* AB thermal ALD cycle for Cu on Cu(111) with A = Cu(P(CH3)3)(acac) and B = H2O, doses: 10 Pa for 2 s then 100 Pa for 10 s, with 5 s purges, acac: acetylacetonate: a mean-field microkinetic model on rev-vdW-DF2 (worse than guessing on published processes) (remark: this model missed its lab check; the model has no sink for the precursor's carbon, so any that stays limits growth; saturation is unsure, as dense layers rebuild the surface; self-limited growth, with solid C favoured; growth that counts as self-limited may still rise with the dose) net Cu growth per cycle (400 °C) 1.5 atoms/nm²